crystal	symmetry	theory	result
InAlPSb	Pmc2₁, No. 26	DFT-PBEsol	energy of formation -0.2 eV per atom
SnGe₂C	R3m, No. 160	DFT-HSE06	elastic Debye temperature 411.5 K